DFT results

formula & case & theory & minimum Hirshfeld spin population ρ$_s$ among Cl atoms bonded only to the central Si & maximum Hirshfeld spin population on a single terminal Cl atom bonded to the central Si \\
\hline
gaseous Si2Cl6⁻ & doublet, anion of: hexachlorodisilane (HCDS) & ωB97X-D3(BJ) & 0.03 & 0.12 \\